Compound & Space group & System & Theory & Remark & Result \\
\hline
gaseous SbO2(OH) & - & name: hydroxodioxoantimony & binary-encounter-Bethe (BEB) theory on G0W0 levels//ωB97X-D3(BJ) & not checked against measurements & σ$_{ion}$ (total, electron impact, 100 eV) 8.85 Å²; σ$_{ion}$ (total, electron impact, 200 eV) 7.41 Å²; σ$_{ion}$ (total, electron impact, 500 eV) 4.54 Å²; σ$_{ion}$ (total, electron impact, 1000 eV) 2.80 Å² \\
α-aluminum(III) oxide & R$\bar{3}$c & lanthanum on the aluminum site neighboring yttrium on the aluminum site (La$_{Al}$–Y$_{Al}$), charge -1, spin 1/2, about C1 symmetry, nucleus: O with 3 Al at 1.78 to 1.97 Å and 1 La at 2.18 Å, 3.19 Å from the atom with the most spin & HSE06 hybrid DFT & - & p-orbital spin population in the atom's PAW sphere 0.028 electrons \\
a-GaZnO (Ga:Zn = 5:1) & - & Ga atom (with a share of the trapped electrons; neighbours O at 1.86, 1.97 and 1.98 Å; nearest metal Ga at 2.51 Å; 1.26 Å from the defect) at an O vacancy (charge 0; the missing O was bonded to 3 Ga; nearest metals Ga at 1.3 Å, Ga at 1.4 Å, Ga at 3.0 Å, Ga at 3.2 Å and Ga at 3.5 Å) & r²SCAN ΔSCF & not checked against measurements; a learned potential made the glass; includes a lasting rearrangement of the glass & Ga 2p core-level shift (CLS) from the mean Ga binding energy in the pristine film -0.18 eV \\
Si–O cleavage by H$_3$PO$_4$ at SiF$_2$-O in the SiF$_2$O(SiH$_2$O) ring (strained-SiO$_2$ cluster model, aqueous) & - & 3 further explicit waters, etchant at 1 mol/L, associative path & ωB97M-V/SMD//B3LYP-D4 & this method missed its lab check; in ωB97M-V/SMD it lies below a neighboring minimum, so is no barrier from that side & TS4 Gibbs energy ΔG referenced to the separate reactants at 25 °C (transfer of hydrogen) -20.6 kJ/mol \\
dried amorphous SiO2, with strained, exposed Si and 1.4 free OH per nm² & - & reaction O-H* + InMe3 → O-InMe2* + CH4 (first ligand exchange), 1.45 nm² cell & transition-state theory on HSE06-D3(BJ)//r²SCAN+rVV10 & r2SCAN+rVV10 missed its lab check on barriers; may bind too strongly, as part of the slab is held; one patch of a glass that a learned potential made & log_10 k(100 °C) for barrier crossing by the adsorbed reactant (k in s⁻¹) 6.2; log_10 k(200 °C) for barrier crossing by the adsorbed reactant (k in s⁻¹) 7.4; log_10 k(300 °C) for barrier crossing by the adsorbed reactant (k in s⁻¹) 8.2; log_10 k(400 °C) for barrier crossing by the adsorbed reactant (k in s⁻¹) 8.8 \\
CuAu-I ordered In$_{0.5}$Ga$_{0.5}$As & P$\bar{4}$m2 & titanium on the gallium site (Ti$_{Ga}$), net spin 0 μB at charge +1 and 1 μB at charge 0 & HSE06 + one-dimensional multiphonon theory & other routes probably dominate; such values missed their lab check badly, and real capture can be far faster & direct nonradiative multiphonon hole capture cross section at T = 150 K, initial charge state 0 1.1e-18 cm²; direct nonradiative multiphonon hole capture cross section at T = 450 K, initial charge state 0 4.4e-19 cm²; hole capture coefficient C$_p$ at 300 K by direct multiphonon capture, initial charge state 0 1.1e-11 cm³/s; apparent activation energy E$_σ$ for hole capture at charge 0, from the cross-section near 300 K -0.02 eV \\
amorphous In-Ga-Zn oxide (In:Ga:Zn = 1:2:1) & - & O atom (bonded to 1 In and 2 Ga at 1.82 to 2.10 Å) (the 2nd highest in coupling of 3 such), defect-free, quenched sample 5 & LAK on r²SCAN geometries & such values missed their lab check; a learned potential made the glass & ¹⁷O quadrupolar coupling constant C_Q 5.17 MHz \\
Ga$_2$O$_3$ in the amorphous state & - & O atom (bonded to 3 Ga; 3.32 Å from the defect) at an O vacancy with one H 3.0 Å away (charge -1; as H on metal; the missing O was bonded to 3 Ga; the metals nearest to the vacant site are Ga at 1.5 Å, Ga at 1.8 Å, Ga at 2.3 Å, Ga at 3.2 Å and Ga at 3.5 Å) & HSE06 on r²SCAN geometries & such values missed their lab check; a learned potential made the glass; metals trap two of the electrons & ¹⁷O quadrupolar coupling constant C_Q 5.48 MHz \\
ZB gallium monoarsenide & - & nitrogen on the arsenic site neighboring silicon on the arsenic site (N$_{As}$–Si$_{As}$), charge -1, Cs symmetry, local vibrational mode: the 3rd highest of 6 & r2SCAN meta-GGA & - & harmonic vibrational frequency 426 cm-1; vibrational wavenumber in the harmonic approximation using a cell with 64 sites and a single k point 429 cm-1; localised-mode wavenumber in the harmonic approximation for ¹⁵N rather than ¹⁴N on the defect's N site 413 cm-1 \\
HfO$_2$ (amorphous) on WSe$_2$ (monolayer) & - & O atom (bonded to 3 Hf at 1.99 to 2.18 Å; 3.2 Å from the defect's centre; 6.3 Å into the amorphous HfO2 from the other interface) at an O vacancy (charge +2; 6.4 Å into the amorphous HfO2 from the interface) in a stack & PBEsol ΔSCF on HSE06+D3(BJ) geometries & atoms' shifts narrowly missed their lab check; one small model of the interface; includes a wider rearrangement of the stack; an unsure alignment; atoms move off their sites; the defect has rebonded away from its first site & E$_B$(O 1s, with defect) − E$_B$(O 1s, same atom without defect) 0.48 eV; ΔE$_B$^initial(O 1s) vs. the same atom without the defect 0.46 eV; final-state contribution to the O 1s core-level shift relative to the same atom without the defect 0.02 eV \\
H-terminated Si(110) (one H per surface Si atom) & - & etch step (*Si)(*SiH)Si(OH)2 + H2O(g) → (*Si)Si(OH)3 + *SiH2 (H2O breaking the Si-Si chain bond; once the site has reacted with 1 H2O), 1.25 nm² cell & RPBE//r²SCAN+rVV10 & r2SCAN+rVV10 missed its lab check on barriers & reaction barrier measured from the adsorbed initial state 1.89 eV; transition-state energy relative to the separated reactants 1.69 eV; reverse activation barrier 1.25 eV \\
amorphous In-Ga oxide (In:Ga = 2:1) & - & Ga atom (bonded to 4 O; 2.90 Å from the defect) at interstitial H (charge -1; as a hydroxyl; nearest metals In at 2.6 Å, In at 2.6 Å, Ga at 2.8 Å, Ga at 2.9 Å and In at 2.9 Å) & r2SCAN meta-GGA & not checked against measurements; a learned potential made the glass; it may ionize in a larger cell; metals trap two of the electrons, and in HSE06 such forms are almost never as stable as charge +1; includes a lasting rearrangement of the glass; without the cell's charged background, about 0.2 eV higher per unit of positive charge; with the core hole its sign may differ & Ga 1s XPS binding energy shift (initial-state approximation) referenced to the mean of all Ga sites in the defect-free film -0.08 eV; initial-state Ga 1s core-level binding energy shift relative to the same atom in the defect-free structure 0.06 eV \\
the reaction N2O* → NO* + N* on Ru(0001) precovered with 2.9 CH2CHCH2 per nm² & - & 1.02 nm² cell & RPBE//rev-vdW-DF2 & - & activation energy (E$_a$) relative to the adsorbed reactant state 0.09 eV; reverse activation energy relative to the separately adsorbed products 2.03 eV; apparent activation energy relative to the gas-phase reactant -0.17 eV \\
gas-phase dissociative electron attachment e⁻ + NbPhF4 → NbPhF3⁻ + F & - & - & ωB97M-V//ωB97X-D3(BJ) & not checked against measurements; a ground state's spin is unsure & reaction threshold energy from thermochemistry at 0 K 3.96 eV \\
MgAl$_2$O$_4$ in the amorphous state & - & one He atom, at one cell's lowest site, centred 2.4 Å from the nearest atom of the undisturbed glass, closest contact He to O 2.46 Å & r²SCAN on r²SCAN+rVV10 geometries & not checked against measurements; a learned potential made the glass & solution energy (relative to the free gas, negative if bound) 0.33 eV \\
clean Mo(110) & - & band of the in-plane vibration of H bonded to three Mo (the highest in wavenumber of 3 such; one mode per cell) at the reacting site after the step SiH3* → SiH2* + H* (earlier: SiH4 dissociates at its bond to H), 1.1 nm² cell & GGA-PBEsol & such values missed their lab check in r2SCAN+rVV10; the product may have lower forms & harmonic frequency 930 cm-1 \\
SiO$_2$ (nitrided) on SiC (4H polytype, polar planes) & - & C dangling bond (backed by three Si) (charge 0; spin moment 1 μB; 1.0 Å into the 4H-SiC from the interface at the C face (000-1) of 4H-SiC; nearest its centre are C at 0.0 Å, Si at 1.8 Å and Si at 1.9 Å) in a stack & PBEsol on HSE06 geometries & atoms' shifts narrowly missed their lab check; one small model of the interface & defect-induced initial-state C 1s core-level shift for one atom 0.0 Å from the defect center 0.47 eV; defect-induced initial-state Si 2p core-level shift for one atom 1.8 Å from the defect center -0.06 eV; defect-induced Si 2p BE shift without final-state effects (one atom 1.9 Å from the defect center, lower signed value of the 2 site types there) -0.07 eV; initial-state ΔBE(Si 2p) due to the defect (single atom, higher ΔBE of 2 site types 1.9 Å from defect center) 0.03 eV; change in C 1s binding energy on introducing the defect (initial-state model, 2-atom average for the lower-valued of 2 kinds of site 2.9 Å from the defect centre) 0.04 eV; initial-state ΔBE(C 1s) due to the defect (single atom, higher ΔBE of 2 site types 2.9 Å from defect center) 0.11 eV \\
gas-phase silylation ScCp2Cl + Si2H6 → Sc(SiH3)Cp2 + SiH3Cl & - & - & ωB97X-D3(BJ) & - & entropy change from separated reactants to the transition state on the singlet potential energy surface at 298 K and 1 bar -202.1 J/(mol K); ZPE contribution to ΔH‡ relative to the separated reactants on the singlet surface 8.6 kJ/mol \\
α-quartz germanium(IV) oxide & - & nitrogen on the oxygen site neighboring yttrium on the germanium site (N$_{O}$–Y$_{Ge}$), charge +1, spin 1/2, about C1 symmetry, nucleus: Y with 5 O at 2.05 to 2.81 Å and 1 N at 2.37 Å, part of the defect, 2.37 Å from the atom with the most spin & PBEsol on HSE06 geometries & a lower, rearranged state exists & spin density integrated over the atom's Voronoi cell 0.008 electrons \\
the reactant complex of the gas-phase protolysis Ta((CH3)3CN)(N(CH3)2)3 + HCOOH → Ta((CH3)3CN)(N(CH3)2)2(HCOO) + HN(CH3)2 & - & singlet & ωB97X-D3(BJ) & - & hydrogen–nitrogen distance for the bond that the reaction forms 1.62 Å; Mayer bond order of the H–N bond formed in the reaction 0.18 \\
amorphous In-Ga oxide (In:Ga = 3:1) & - & In atom (bonded to 7 O at 2.15 to 2.46 Å), defect-free, quenched sample 7 & r²SCAN with semicore states & such values missed their lab check, which had only other elements; a learned potential made the glass & quadrupole coupling constant C_Q of ¹¹⁵In 152 MHz \\
NH2NH adsorbed on Ir(111) precovered with 2.9 CH2CHCH2 per nm² & - & 1.03 nm² cell & r²SCAN+rVV10//rev-vdW-DF2 & the same calculation in rev-vdW-DF2 missed its lab check on clean surfaces; the layer rearranges into a higher form than its reference, and a lower one may exist & ΔE$_f$ [NH$_3$(g)/H$_2$(g) reference] 0.88 eV; change in E$_{ads}$ with respect to the pristine surface (positive = less strongly bound) 0.60 eV \\
monolayer PtSSe on monolayer SnS$_2$, Se-Pt-S from the bottom, in AbC CbA stacking & - & sites lettered from the bottom, anions in capitals, strained to a common lattice & rev-vdW-DF2 & not checked against measurements; sensitive to the choice of valence shells & energy referenced to the AbC AcB stacking order 80.27 meV per unit cell; van der Waals gap (distance between facing atomic planes) 3.676 Å \\
amorphous phase of In-Ga-Zn-O with 10:1:1 cation stoichiometry & - & metal with the most spin at an O vacancy holding one H (charge 0; with one electron trapped on metals) & LAK on r²SCAN geometries & not checked against measurements; a learned potential made the glass; the isotropic part lacks core polarization; such forms are almost never the stable ones; most sites may ionize in a larger cell; some sites have a separate and much higher structure than the next lower charge's & A$_{iso}$ for ¹¹⁵In (mean, 6 In sites) 4816 MHz; A$_{iso}$(¹¹⁵In) (min. of 6 sites where that metal is In) 1823 MHz; isotropic hyperfine coupling constant (hfcc) of indium-115, maximum for the 6 sites in which that atom is indium 7065 MHz; scatter (1σ) of the isotropic ¹¹⁵In hyperfine coupling over 6 sites where that is In 2058 MHz \\